1. orthorhombic Sc₄Bi₂AsTe (Cmmm, No. 65): GGA-PBEsol (remark: without LO-TO splitting) highest zone-center phonon 252 cm⁻¹
2. SrCu (R-3m): optB88-vdW (remark: without LO-TO splitting) highest zone-center phonon 183 cm⁻¹
3. monoclinic ordered Hf₀.₂₅Zr₀.₇₅Al (Cm, No. 8): r²SCAN (remark: without LO-TO splitting) highest zone-center phonon 397 cm⁻¹
4. A15 V3Ir (Pm-3n): GGA-PBEsol (remark: doubtful: the differences between the cells may be largely numerical noise or rounding; without LO-TO splitting) highest zone-center phonon 334 cm⁻¹
5. Ba3PbTa2O9 (P-3m1): r²SCAN (remark: without LO-TO splitting) highest zone-center phonon 820 cm⁻¹
6. orthorhombic magnesium zirconium nitride MgZr₃N (Pmmm, No. 47), -3.6% biaxial strain in the (100) plane: r²SCAN (remark: without LO-TO splitting) highest zone-center phonon 662 cm⁻¹
7. tetragonal francium cesium tantalum oxide FrCs₂TaO₄ (I4̄2m, No. 121): GGA-PBEsol (remark: without LO-TO splitting) highest zone-center phonon 817 cm⁻¹
8. PdNi2Al (P4/mmm), -1% uniaxial strain along [001]: EAM (force field) (remark: without LO-TO splitting) highest zone-center phonon 301 cm⁻¹
9. tetragonal cobalt gold phosphide CoAuP (P4/nmm, No. 129): SevenNet-0 (machine-learned potential) (remark: without LO-TO splitting) highest zone-center phonon 383 cm⁻¹
10. rhombohedral CaTlSeI (R3m, No. 160): rVV10 (remark: without LO-TO splitting) highest zone-center phonon 201 cm⁻¹
11. cubic Gd-Pd-Pt-Bi compound Gd₄Pd₃PtBi₄ (P4̄3m, No. 215): PET-OMat-S (machine-learned potential) (remark: without LO-TO splitting) highest zone-center phonon 130 cm⁻¹
12. hexagonal tungsten molybdenum nitride W₅MoN₆ (P6̄2m, No. 189): PET-OMat-S (machine-learned potential) (remark: without LO-TO splitting) highest zone-center phonon 582 cm⁻¹
13. rhombohedral Sr-Ca-Pt-Zn compound SrCaPt₃Zn (R3m, No. 160), +1.5% uniaxial strain along [1-100], other dimensions held: MACE-MPA-0 (machine-learned potential) (remark: without LO-TO splitting) highest zone-center phonon 195 cm⁻¹
14. rhombohedral Cd₂Hg₂SeTe₃ (R3m, No. 160): PET-OMAD-S (machine-learned potential) (remark: without LO-TO splitting) highest zone-center phonon 178 cm⁻¹
15. tetragonal Zr-Mo-Au compound Zr₂MoAu (P4/mmm, No. 123), +1.5% shear strain between [100] and [001]: r²SCAN (remark: without LO-TO splitting) highest zone-center phonon 229 cm⁻¹
16. monoclinic cesium aluminum telluride CsAlTe₂ (C2/c, No. 15): GGA-PBEsol (remark: without LO-TO splitting) highest zone-center phonon 353 cm⁻¹